DFT results

Within HSE, an isolated sheet of Ge₂AlTaO₆ (space group R3) (2 layers) is found to have a theoretical bandgap of 3.3 eV.
Ti₅In₂Sn(100) surface (space group I4/mmm) (10.3 Å film) was studied in GGA-PBEsol, where its workfunction equals 4.2 eV.
Sc₃CoAl₃Sn₂(101̄0) surface (space group P6̄2m) (6.0 Å film) was studied in HSE, where its theoretical bandgap equals 0.0 eV.
Within r²SCAN, FeNiZn₂(110) surface (space group P4/mmm) (3.7 Å film) is found to have a workfunction of 4.4 eV.